First-principles data

1. lead dichloride (Fm-3m, #225), Pb_i^0 center, Pb-rich limit, 24-atom supercell: hybrid DFT (HSE06) (remark: doubtful: it includes the strain energy of another functional's geometry) defect formation energy 2.75 eV
2. ScAlNb2O8 (Cm, #8), Al_Nb^0 center (5-fold site), 36-atom simulation cell, with respect to the elemental phases: hybrid DFT (HSE06) (remark: doubtful) defect formation energy 5.12 eV
3. Zr7TiN8 (P4/mmm, #123), V_N^0 center (site 4 of 4), 32-atom simulation cell, with respect to the elemental phases: r2SCAN+SOC (remark: doubtful: it includes the strain energy of another functional's geometry) defect formation energy 3.72 eV
4. ZrMnRh2 (Fm-3m, #225), Mn_Rh^0 center, 32-atom simulation cell, with respect to the elemental phases: DFT (r2SCAN) defect formation energy 1.96 eV
5. Zn7Al (C2/m, #12), V_Zn^0 center (next to 12 Zn), Al-rich limit, 32-atom supercell: hybrid DFT (HSE06) (remark: doubtful: it includes the strain energy of another functional's geometry) defect formation energy 0.22 eV
6. In4P3As (P-4m2, #115), V_As^0 center, 32-atom simulation cell, with respect to the elemental phases: DFT-PBEsol defect formation energy 2.47 eV
7. SrLa2P2N6 (P-1, #2), V_P^0 center, 33-atom simulation cell, with respect to the elemental phases: DFT (r2SCAN) defect formation energy 5.25 eV
8. Y4Se5Te (C2/m, #12), Te_Se^0 center (site 2 of 3), 30-atom simulation cell, with respect to the elemental phases: r2SCAN+rVV10 defect formation energy 0.83 eV
9. Sr4AuN2I (R-3m, #166), V_Sr^0 center (site 2 of 2), 32-atom simulation cell, with respect to the elemental phases: BEEF-vdW (remark: doubtful: it includes the strain energy of another functional's geometry) defect formation energy 3.85 eV
10. ZrAgZnSn (Pmmm), neutral Zr vacancy, 32-atom cell, from the pure elements: BEEF-vdW (remark: doubtful: it includes the strain energy of another functional's geometry) defect formation energy 1.81 eV
11. NbW3S3Se5 (Pm), neutral Se vacancy (site 1 of 5), 24-atom cell, from the pure elements: rev-vdW-DF2 (remark: doubtful: it includes the strain energy of another functional's geometry) defect formation energy 2.36 eV
12. MgVRuCo (F-43m, #216), v_Co^0 center, 32-atom simulation cell, with respect to the elemental phases: MACE-MPA-0 (machine-learned potential) defect formation energy 1.47 eV
13. Hf2Cr3Mn (R-3m, #166), V_Cr^0 center, 24-atom simulation cell, with respect to the elemental phases: SCAN+rVV10 (remark: doubtful: it includes the strain energy of another functional's geometry) defect formation energy 3.36 eV
14. CaLa4Se5 (I4/m), neutral C interstitial, 30-atom cell, from the pure elements: GAM (remark: doubtful: it includes the strain energy of another functional's geometry) defect formation energy 2.57 eV
15. YScGa (P4/nmm, #129), Ga_Sc^0 center, 24-atom simulation cell, with respect to the elemental phases: DFT (LDA) (remark: doubtful: it includes the strain energy of another functional's geometry) defect formation energy -0.30 eV
16. Zn8S5Se3 (R3m, #160), V_Zn^0 center (site 8 of 8), 48-atom simulation cell, with respect to the elemental phases: hybrid DFT (HSE06) (remark: doubtful: it includes the strain energy of another functional's geometry) defect formation energy 5.09 eV
17. LuSBr (Pmmn, #59), V_S^0 center, 24-atom simulation cell, with respect to the elemental phases: rVV10 defect formation energy 4.90 eV
18. Ba2MgF6 (P-3m1), neutral O interstitial, 27-atom cell, from the pure elements: r2SCAN+D3(BJ)-ATM defect formation energy 3.43 eV
19. HfRh6Ga (P4/mmm, #123), O_i^0 center, 32-atom simulation cell, with respect to the elemental phases: MACE-MPA-0 (machine-learned potential) defect formation energy -0.61 eV
20. Cd4SnS3Te2 (Cm), neutral Cd vacancy (site 4 of 4), 30-atom cell, from the pure elements: DFT (r2SCAN) defect formation energy 0.70 eV
21. PtSbAs (P213, #198), As_Pt^0 center, 48-atom simulation cell, with respect to the elemental phases: hybrid DFT (HSE06) (remark: doubtful: it includes the strain energy of another functional's geometry) defect formation energy 3.10 eV
22. Ta3W3B4 (C2, #5), V_B^0 center (site 3 of 3), 30-atom simulation cell, with respect to the elemental phases: DFT (r2SCAN) defect formation energy 2.30 eV
23. InAl2N3 (Imm2, #44), H_i^0 center, 54-atom simulation cell, with respect to the elemental phases: DFT (LDA) (remark: doubtful: it includes the strain energy of another functional's geometry) defect formation energy 1.47 eV
24. ScCoZn (P31m, #157), Co_Zn^0 center, 27-atom simulation cell, with respect to the elemental phases: hybrid DFT (HSE06) (remark: doubtful: it includes the strain energy of another functional's geometry) defect formation energy -4.99 eV
25. MnPd9Ni2 (P4/mmm, #123), Mn_Ni^0 center, 48-atom simulation cell, with respect to the elemental phases: N12 (remark: doubtful: it includes the strain energy of another functional's geometry) defect formation energy -0.72 eV
26. VPd9Zn2 (P4/mmm, #123), neutral antisite vanadium on the Zn sublattice, 48-atom simulation cell, with respect to the elemental phases: DFT (r2SCAN) defect formation energy -0.03 eV
27. GaAl5As5Sb (Pm, #6), V_Al^0 center (site 5 of 5), 48-atom simulation cell, with respect to the elemental phases: hybrid DFT (HSE06) (remark: doubtful: it includes the strain energy of another functional's geometry) defect formation energy 4.35 eV
28. La2AgZn4Ge3 (P-4m2, #115), Zn_La^0 center, 30-atom simulation cell, with respect to the elemental phases: optB88-vdW (remark: doubtful: it includes the strain energy of another functional's geometry) defect formation energy 3.50 eV
29. FeCoNiAl (F-43m, #216), V_Co^0 center, 32-atom simulation cell, with respect to the elemental phases: MACE-MPA-0 (machine-learned potential) defect formation energy 1.17 eV
30. HfIr2Zn (Fm-3m, #225), V_Hf^0 center, 32-atom simulation cell, with respect to the elemental phases: MACE-MPA-0 (machine-learned potential) defect formation energy 4.81 eV
31. Rb2CuF5 (P4/mmm, #123), Cu_i^0 center, 32-atom simulation cell, with respect to the elemental phases: hybrid DFT (HSE06) defect formation energy -3.65 eV
32. Pd2Ge (I4/mmm, #139), V_Ge^0 center, Pd-rich limit, 24-atom supercell: hybrid DFT (HSE06) (remark: doubtful: it includes the strain energy of another functional's geometry) defect formation energy 0.33 eV